Simulation summary

| crystal | symmetry | system | method | remark | result |
|---|---|---|---|---|---|
| intermetallic Ag2Al | C2/c, monoclinic | - | vdW-DF2 | doubtful: it includes the strain energy of another functional's geometry | E_form 0.08 eV per atom |
| Cs3MnH5 (cesium manganese hydride) | I4/mcm, tetragonal | Cs-site Rb (Rb_Cs) (8-fold site), sublattice concentration 1/12 | PBEsol | - | total spin magnetic moment of the cell 20 μB; maximum local spin moment 3.461 μB |
| gold(I) iodide (AuI) | C2/m, monoclinic | sheet, 2-layer slab | LDA | - | calculated band-gap energy 1.53 eV |
| Ga4BAs3Sb2 (11-20) surface | R3m, rhombohedral | 6.0 Å thick | r²SCAN | - | surface energy per unit area 0.68 J m-2 |
| Zr6PdTe2 | P-62m | (10-10) surface, 6.7 Å film | HSE06 | doubtful: it includes the strain energy of another functional's geometry | surface energy per unit area 1.44 J m-2 |
| Sc5In3N8 (scandium indium nitride) | Amm2, orthorhombic | - | r²SCAN | - | unit-cell parameter a 3.241 Å; b 12.88 Å; cell parameter along the c axis 9.141 Å |
| intermetallic VPt3 (311) surface | Pm-3m, cubic | 3.5 Å thick | r²SCAN | - | magnetic moment 0.51 μB per atom |
| A15 V3Al | - | Al-site Mo (Mo_Al), sublattice concentration 1/8 | r²SCAN | - | energy of substitution 0.41 eV |
| Sr2Pd4P3Sb | P-4m2, tetragonal | Sb-site Pb (Pb_Sb), sublattice concentration 1/4 | r²SCAN | - | unit-cell parameter a 4.339 Å; cell parameter along the c axis 10.33 Å; average distance from the impurity site to the 4 nearest atoms 2.717 Å; change in cell volume per atom 0.376 % |
| hafnium oxide (HfO2) | C2/m, monoclinic | (001) surface plane, 8.1 Å thick | PBEsol | - | E_vac − E_VBM 8.18 eV |
| intermetallic Mn2FePtNi2 (110) surface | P4mm, tetragonal | 3.8 Å thick | HSE06 | doubtful: it includes the strain energy of another functional's geometry | surface energy per unit area 1.70 J m-2 |
| CuAg3P4Se4 | Pm, monoclinic | - | r²SCAN | - | ρ_calc 5.241 g/cc; mean nearest-neighbour (NN) spacing 2.280 Å; unit-cell parameter a 5.852 Å; b 3.667 Å; cell parameter along the c axis 12.21 Å; lattice angle β of the conventional cell 91.56 degrees |